DFT results

Crystal	Symmetry	Theory	Remark	ΔE_mix vs. P42/nmc HfO2 and P42/nmc TiO2 [meV atom⁻¹]
hafnium titanate	I41/a	PBE0	doubtful: it includes the strain energy of another functional's geometry	-69.94
Hf3TiO8	I-42m	HSE06	doubtful: it includes the strain energy of another functional's geometry	-31.62